Simulation summary

With PBE+U, we obtain for FeCo3Zn4O8 (Cm) a cell length a of 11.46 angstrom, a b of 6.564 angstrom, a unit-cell edge length c of 5.291 angstrom and a β (conventional cell) of 90.30 °.

With PBE+U, we obtain for TlCrO$_2$F$_2$ (P2$_1$/m) a cell length a of 7.086 angstrom, a b of 3.665 angstrom, a unit-cell edge length c of 8.249 angstrom and a β (conventional cell) of 111.6 °.

Calculations on TaNbMo$_3$ (R3m) (+1.2% uniaxial strain along [1-100]) with GGA-PBE yield a cell length a of 4.575 angstrom, a unit-cell edge length c of 13.94 angstrom, a crystallographic density D$_x$ of 11.15 g/cm^3, a mean nearest-neighbor separation of 2.745 angstrom, a shortest Ta nearest-neighbour distance of 2.770 angstrom and a distance from Ta to its farthest first-shell neighbor of 3.219 angstrom.

With PBE+D3(BJ), we obtain for VSnS$_3$Se (P3m1) a cell length a of 3.518 angstrom, a unit-cell edge length c of 11.36 angstrom, a crystallographic density D$_x$ of 4.704 g/cm^3 and a mean nearest-neighbor separation of 2.500 angstrom.

Calculations on In$_6$GaAlN$_8$ (Pm) (-1% biaxial strain in the (001) plane) with GGA-PBE yield a cell length a of 5.964 angstrom, a b of 3.443 angstrom, a unit-cell edge length c of 11.41 angstrom, a crystallographic density D$_x$ of 6.362 g/cm^3, a mean nearest-neighbor separation of 2.070 angstrom and a shortest Al nearest-neighbour distance of 1.883 angstrom.

With GGA-PBEsol, we obtain for Fe$_4$Co (Fmmm) (+1.5% uniaxial strain along [100]) a cell length a of 2.831 angstrom, a b of 3.934 angstrom, a unit-cell edge length c of 19.67 angstrom, a crystallographic density D$_x$ of 8.562 g/cm^3, a mean nearest-neighbor separation of 2.418 angstrom and a shortest Co nearest-neighbour distance of 2.415 angstrom.

With GGA-PBEsol, we obtain for alpha-cristobalite-like carbon dioxide (P4$_1$2$_1$2) a cell length a of 4.029 angstrom, a unit-cell edge length c of 5.596 angstrom, a crystallographic density D$_x$ of 3.219 g/cm^3, a mean nearest-neighbor separation of 1.374 angstrom, a shortest O nearest-neighbour distance of 1.374 angstrom and a distance from O to its farthest first-shell neighbor of 1.417 angstrom. When CO2 (solid, Pa-3) is measured, the density is 1.56 g/cm³ (solid).

Calculations on FePO3 (R3m) with GGA-PBEsol yield a cell length a of 5.434 angstrom, a unit-cell edge length c of 7.355 angstrom, a crystallographic density D$_x$ of 3.571 g/cm^3, a mean nearest-neighbor separation of 1.706 angstrom, a shortest Fe nearest-neighbour distance of 1.900 angstrom and a distance from Fe to its farthest first-shell neighbor of 1.900 angstrom.

Calculations on ScBi$_2$GaO$_6$ (R3) (-0.5% uniaxial strain along [0001]) with GGA-PBEsol yield a cell length a of 5.620 angstrom, a unit-cell edge length c of 13.95 angstrom, a crystallographic density D$_x$ of 8.207 g/cm^3, a mean nearest-neighbor separation of 2.060 angstrom, a shortest Bi nearest-neighbour distance of 2.314 angstrom and a distance from Bi to its farthest first-shell neighbor of 2.482 angstrom.

Calculations on A-site-ordered perovskite CCTO (+0.75% biaxial strain in the (111) plane) with GGA-PBEsol yield a cell length a of 7.391 angstrom, a crystallographic density D$_x$ of 5.052 g/cm^3, a mean nearest-neighbor separation of 1.987 angstrom, a shortest Ca nearest-neighbour distance of 2.583 angstrom, a distance from Ca to its farthest first-shell neighbor of 2.602 angstrom and an out-of-plane strain ε$_⊥$ for the (111) orientation of -0.660 %. In the lab, unstrained CaCu3Ti4O12 (cubic AA'3B4O12-type perovskite, Im-3) shows a = 7.394 Å.

With GGA-PBE, we obtain for Pb$_4$S$_3$Se (Cmmm) (+1.5% biaxial strain in the (001) plane) a cell length a of 8.703 angstrom, a b of 12.31 angstrom, a unit-cell edge length c of 4.240 angstrom, a crystallographic density D$_x$ of 7.343 g/cm^3, a mean nearest-neighbor separation of 3.028 angstrom and a shortest Se nearest-neighbour distance of 3.080 angstrom.

Calculations on Ru$_5$Pt$_3$ (Pmm2) with GGA-PBE yield a cell length a of 2.755 angstrom, a b of 4.385 angstrom, a unit-cell edge length c of 9.586 angstrom, a crystallographic density D$_x$ of 15.64 g/cm^3, a mean nearest-neighbor separation of 2.690 angstrom and a shortest Pt nearest-neighbour distance of 2.688 angstrom.

Calculations on NiAl$_4$ (C2/m) (at 10 GPa) with DFT-LDA yield a cell length a of 8.779 angstrom, a b of 2.716 angstrom, a unit-cell edge length c of 6.408 angstrom, a crystallographic density D$_x$ of 4.235 g/cm^3 and a mean nearest-neighbor separation of 2.492 angstrom.

With rev-vdW-DF2, we obtain for zinc silicon nitride (P$\bar{6}$m2) (at 4 GPa) a cell length a of 3.163 angstrom, a unit-cell edge length c of 5.279 angstrom, a crystallographic density D$_x$ of 4.410 g/cm^3, a mean nearest-neighbor separation of 1.826 angstrom, a shortest Si nearest-neighbour distance of 1.826 angstrom and a distance from Si to its farthest first-shell neighbor of 1.826 angstrom.

With GGA-PBEsol, we obtain for Zn$_6$S$_2$Se$_3$Te (P3m1) a cell length a of 3.961 angstrom, a unit-cell edge length c of 19.54 angstrom, a crystallographic density D$_x$ of 5.134 g/cm^3, a mean nearest-neighbor separation of 2.394 angstrom, a shortest Zn nearest-neighbour distance of 2.303 angstrom and a distance from Zn to its farthest first-shell neighbor of 2.616 angstrom.

Calculations on tetragonal tungsten silicide (I4/mmm) (-2.4% biaxial strain in the (001) plane) with GGA-PBE yield a cell length a of 3.152 angstrom, a unit-cell edge length c of 7.944 angstrom, a crystallographic density D$_x$ of 10.10 g/cm^3, a mean nearest-neighbor separation of 2.590 angstrom, a shortest Si nearest-neighbour distance of 2.590 angstrom and a distance from Si to its farthest first-shell neighbor of 2.652 angstrom. When unstrained WSi2 (I4/mmm) is measured, the density is 9.8 g/cm³. When unstrained WSi2 (tetragonal, I4/mmm) is measured, a = 3.211 Å.